We ran r²SCAN+rVV10 on the reaction [C6H6O3P]* + Ru(tmm)(CO)3 → [C6H6O3P]Ru(tmm)(CO)2* + CO (Ru(tmm)(CO)3 = tricarbonyl(trimethylenemethane)ruthenium) at a full inhibitor layer of phenylphosphonic acid (bound by PhPO3H2 + OH* → PC6H6O3* + H2O; 3.4 per nm²), less one molecule per cell, on amorphous SiO₂ with 4.1 OH/nm² (A = 1.45 nm² per cell) (remark: an unconfirmed saddle; one patch of a glass that a learned potential made; the slab has a lower form) and found that its Bader partial charge on the reacting O atom in the transition-state structure is -1.52 e, its Bader partial charge on the reacting Ru atom in the transition-state structure is 0.93 e and its Bader partial charge on the reacting C atom in the transition-state structure is 1.10 e.
When the reaction [CH3O]* + Ru(chd)(CO)3 → [CH3O]Ru(chd)(CO)2* + CO (Ru(chd)(CO)3 = tricarbonyl(1,3-cyclohexadiene)ruthenium) at a full inhibitor layer of trimethoxy(propyl)silane (bound by Si(nPr)(OMe)3 → SiC5H13O2* + CH3O*; 1.7 per nm²), less one molecule per cell, on pristine TiN(100) (A = 1.78 nm² per cell) is calculated with r²SCAN+rVV10 (remark: a spectator ligand has slipped on or left its metal), the Bader partial charge on the reacting O atom in the transition-state structure is -1.19 e, the Bader partial charge on the reacting Ru atom in the transition-state structure is 0.95 e and the Bader partial charge on the reacting C atom in the transition-state structure is 1.16 e.